We ran GGA-PBEsol on Ag<sub>4</sub>CuIn (P4/mmm) (remark: doubtful) and found that its density of states within about 0.4 eV of the Fermi energy is 0.305 states/eV per atom.

We ran r²SCAN on a neutral Ir-on-Zr antisite (15-fold site) in Zr10IrSb5 (C2) (32-atom cell) and found that its density of states within about 0.4 eV of the Fermi energy is 0.708 states/eV per atom.

When YZrSb (I4/mmm) is calculated with optB88-vdW, the density of states within about 0.4 eV of the Fermi energy is 0.932 states/eV per atom.

We ran HSE on a neutral Bi vacancy in RhBi4 (C2/m) (30-atom cell) and found that its density of states within about 0.4 eV of the Fermi energy is 0.452 states/eV per atom.

When Ba4In2O (P21/m) is calculated with GGA-PBEsol, the density of states within about 0.4 eV of the Fermi energy is 0.803 states/eV per atom.

When the neutral scandium self-interstitial (Sc<sub>i</sub>) in Sc<sub>4</sub>InN<sub>3</sub> (P6<sub>3</sub>/mmc) (48-atom cell) is calculated with MS1, the density of states within about 0.4 eV of the Fermi energy is 0.275 states/eV per atom.

We ran GGA-PBEsol on a manganese-for-cobalt substitution (MnCo) (next to 6 Co and 6 Cu) in Co<sub>4</sub>NiCu<sub>3</sub> (R-3m) (1 in 16) and found that its density of states within about 0.4 eV of the Fermi energy is 1.086 states/eV per atom, its spin polarization around the Fermi energy is -59.64 % and its maximum spin magnetic moment on a single atom is 3.015 μ_B.

When a neutral titanium-site vacancy (VTi) in TiRu<sub>4</sub>Al<sub>3</sub> (I4/mmm) (32-atom cell) is calculated with HSE, the density of states within about 0.4 eV of the Fermi energy is 0.650 states/eV per atom.